Calculated properties

Compound; Symmetry; Case; Method; Largest spin moment on one atom [μB]
NaMn3O6 (sodium manganese oxide); C2/m; -; GGA-PBEsol; 2.325
EuTiO3Cl; -; (100) film, about 9 Å thick, with Se for the outermost O; r²SCAN; 6.284